Simulation summary

NaTl2InBr4 in P2/m by DFT (r2SCAN) → D_calc 5.216 g/cm³, mean nearest-neighbour (NN) spacing 3.173 Å, unit cell dimension a 7.978 Å, b-axis lattice constant 4.560 Å, lattice parameter c 8.013 Å, lattice parameter β (conventional cell) 108.9 deg